## Ac2ThTe4 (actinium thorium telluride) (space group I-42d, #122)
r²SCAN+rVV10 results
ρ_calc: 8.54 g/cm³
energy relative to the most stable decomposition products: 106 meV per atom
atomization energy per atom: 5.07 eV atom⁻¹
DOS at the Fermi level: 0.94 per eV per atom